Computed values

1. Sc2InN, (10-10) film, about 14 Å thick (on the ordered crystal's own axes), with Al for the outermost In: PBEsol vacuum work function 3.3 eV